PBE+D3(BJ) gives an isolated sheet of 3R-MoSe2 (thickness of 4 layers) (remark: doubtful) an electron affinity of 3.95 eV.

DFT (PBEsol) gives Ge-site Sb (site 1 of 7) in monoclinic ordered Ge0.7Si0.3 (space group Cm) (on 1 of 21 sublattice sites) a lattice parameter a of 6.920 angstrom, a lattice parameter b of 3.995 angstrom, a cell parameter along the c axis of 16.39 angstrom, an average bond length at the dopant site (4 nearest neighbors) of 2.628 angstrom and a relative change in mean atomic volume of 1.869 %.